LuPd3 in Pm-3m by DFT-PBEsol -> DOS within ~0.2 eV of EF 0.595 states/eV per atom, average electron speed at the Fermi level 3.995 10⁵ m/s